Computed values

According to r²SCAN, a (110) slab of Ba2Sn3O8 (space group C2/m) (11.4 Å film) has an ionization potential of 5.09 eV.
At the SCAN+rVV10 level, La5Si2Te (space group Fmmm) shows a density of states within about 0.4 eV of the Fermi energy of 1.115 states/eV per atom.
At the DD-RSH-CAM level, a substitutional P impurity at the O site (3-fold site) in NaLa2C3O9F (space group P-6m2) (1 in 27) shows a computed occupied-unoccupied gap of 3.655 eV, a total spin moment per cell of 1 Bohr magnetons and a highest spin magnetic moment among all atomic sites of 0.240 Bohr magnetons.
At the HSE level, W2MoAl8 (space group C2/m) (remark: doubtful: the average over energy may be far from the value at the Fermi level itself, and can even change the other way) shows a density of states within about 0.4 eV of the Fermi energy of 0.123 states/eV per atom.
At the r²SCAN level, a (11-20) slab of RuCuZn2 (space group R-3m) (13.4 Å film) shows a work function of 4.16 eV.
At the HSE level, the (100) surface of Ba2Fe2OSe2F2 (space group I4/mmm) (4.1 Å film) shows an ionization potential of 5.00 eV.
According to HSE, a thin (110)-oriented layer of ScIrGa2 (about 8 Å thick (on the ordered crystal's own axes), with Mg for the outermost Sc) has a density of states within about 0.2 eV of the Fermi energy of 0.249 states/eV per atom.
At the MS1 level, MgHfAs2 (space group R-3m) shows a density of states within about 0.2 eV of the Fermi energy of 0.173 states/eV per atom and an average vF of 5.859 10⁵ m/s.
At the r²SCAN+D4 level, a substitutional O impurity at the S site in Ca2SCl2 (space group R-3m) (1 in 7) (remark: doubtful: it includes the strain energy of another functional's geometry) shows a ΔE_sub of -0.41 eV.
At the r²SCAN level, a neutral Al-on-Nb antisite (site 2 of 5) in Nb12Al3Sn (space group Pmmm) (32-atom cell, from the pure elements) shows a defect formation enthalpy ΔHf of -0.27 eV.
At the GGA-PBEsol level, CsRbPb2Bi2 (space group Imm2) shows a θD from the mean sound velocity of 106.0 K.
According to r²SCAN, a neutral Sc vacancy in ScPtPdZn (space group I-4m2) (32-atom cell) has a density of states within about 0.4 eV of the Fermi energy of 0.323 states/eV per atom.
According to GGA-PBEsol, the (110) surface of Ir2Co3 (space group I4/mmm) (7.5 Å film) has a density of states within about 0.2 eV of the Fermi energy of 1.450 states/eV per atom, an electron spin polarization in an energy window around EF of -22.55 % and a highest spin magnetic moment among all atomic sites of 1.817 Bohr magnetons.
According to rev-vdW-DF2, a substitutional Ge impurity at the Si site in Co3Si (space group P63/mmc) (1 in 6) has a density of states within about 0.4 eV of the Fermi energy of 1.351 states/eV per atom.
At the r²SCAN level, a substitutional Sn impurity at the Mg site (next to 10 Mg and 2 Ni) in Mg5Ni (space group P-62m) (1 in 30) shows a unit cell dimension a of 5.260 Å, a length of lattice vector c of 4.748 Å, an average bond length at the dopant site (12 nearest neighbors) of 2.994 Å and a relative change in volume per atom of -0.091 %.
According to r²SCAN+SOC, a neutral Hf-on-Ti antisite in Hf3Ti3Ge2Si (space group P31m) (27-atom cell, from the pure elements) (remark: doubtful: it includes the strain energy of another functional's geometry) has a defect formation enthalpy ΔHf of 0.39 eV.
At the TM level, a (110) slab of Hf3Sb (space group I-4) (15.7 Å film) (remark: doubtful: it includes the strain energy of another functional's geometry) shows an E_surf of 1.80 J m⁻².
At the MACE-MPA-0 (machine-learned potential) level, a neutral Cd vacancy (next to 2 F and 4 O) in Cd5B3O9F (space group Cm) (36-atom cell, from the pure elements) shows a defect formation enthalpy ΔHf of 3.88 eV.
At the PBEsol+DMFT level, Ru2B3 (space group P63/mmc) shows a largest local d moment surviving at long times in the paramagnet of 0.064 Bohr magnetons and a largest instantaneous d-shell magnetic moment of 1.513 Bohr magnetons.
According to WC, a substitutional Br impurity at the Se site in Ag3NO3Se (space group R3c) (1 in 4) (remark: doubtful) has a total spin moment per cell of 0.001 Bohr magnetons and a highest spin magnetic moment among all atomic sites of 0.000 Bohr magnetons.
According to SevenNet-0 (machine-learned potential), a neutral La vacancy in La2MnAuN (space group P4/mmm) (30-atom cell, from the pure elements) has a defect formation enthalpy ΔHf of 1.91 eV.
According to MS0, Pb substituting for As in La2Ir4AsP3 (space group P-4m2) (1 in 4) has a density of states within about 0.4 eV of the Fermi energy of 0.493 states/eV per atom.
At the MACE-MPA-0 (machine-learned potential) level, Cd4HgTe5 (space group I-4m2) shows a VRH shear modulus G of 12.30 GPa, a VRH-averaged elastic modulus E of 32.90 GPa, a C11 of 54.59 GPa, a C12 of 17.74 GPa, a C13 of 29.08 GPa and a C33 of 42.73 GPa.
At the GGA-PBEsol level, Ti6SnSb2 (space group P-62m) shows a B0 of 122 GPa.
According to PBEsol+D3(BJ), a neutral K vacancy in KInTe2 (space group I4/mcm) (32-atom cell, from the pure elements) (remark: doubtful: it includes the strain energy of another functional's geometry) has a defect formation enthalpy ΔHf of 3.42 eV.
At the PET-OMAD-S (machine-learned potential) level, La3BiS2 (space group P-3m1) (remark: without LO-TO splitting) shows an ω_max(Γ) of 220 cm⁻¹.
At the rVV10 level, a freestanding sheet of WMo4Se10 (space group Cm) (2 layers) (remark: doubtful) shows an ionization potential of 5.23 eV.
According to HSE, a thin (100)-oriented layer of LaAu3Al3 (about 9 Å thick (on the ordered crystal's own axes), with Tl for the outermost Al) has a work function of 4.02 eV.
According to r²SCAN+rVV10, a neutral Co vacancy (14-fold site) in Fe5Co6Si (space group Immm) (24-atom cell) has a density of states within about 0.4 eV of the Fermi energy of 0.317 states/eV per atom, an electron spin polarization in an energy window around EF of -6.44 %, a total spin moment per cell of 48.23 Bohr magnetons and a highest spin magnetic moment among all atomic sites of 3.162 Bohr magnetons.
According to PET-MAD-S 1.6 (machine-learned potential), a (100) slab of TiPd5Cu2 (space group I4/mmm) (9.8 Å film) has an E_surf of 1.89 J m⁻².
According to GGA-PBEsol, MnSnNi6 (space group Fm-3m) has a computed electronic band gap of 0.00 eV.
At the GGA-PBEsol level, a neutral Co vacancy (site 2 of 2) in Sc5Co2Au (space group Fmmm) (32-atom cell) shows a density of states within about 0.4 eV of the Fermi energy of 1.099 states/eV per atom.